Crystal	Space group	Theory	Lowest optical phonon at the zone centre (negative if imaginary) [cm⁻¹]
CoPtNi$_{6}$	P4/mmm	EAM (force field)	114.8